NiHf2GeTe5 (Pm) | r²SCAN+rVV10 | formation energy: -0.67 eV/atom
manganese iron selenide (Mn$_4$Fe$_3$Se$_8$) (P$\bar{3}$m1) | r²SCAN | density: 5.82 g cm⁻³ | E$_{compound}$ − E$_{competing}$ phases: 62 meV per atom | E$_{coh}$: 3.78 eV/atom | density of states at the Fermi level: 0.26 per eV per atom